Calculated properties

Q: What does DFT-r2SCAN give for the (10-10) surface plane of Al3PtY3Ge2 [P-62m] (film 6.0 angstroms in thickness)?
A: The density of states within about 0.2 eV of the Fermi level is 0.297 states/eV per atom.